Compound, Symmetry, System, Theory, Remark, Surface energy [J/m2]
GeAlAsSe, P4/mmm, "(110) surface, 5.5 Å film", optB88-vdW, doubtful: it includes the strain energy of another functional's geometry, 0.36